DFT results

La3BiO6 in P21/m
functional: r2SCAN meta-GGA
mass that the first step gives off as O2: 3.3 %

Bi4Ti3O12 in I4/mmm
functional: r2SCAN meta-GGA
mass that the first step gives off as O2: 5.1 %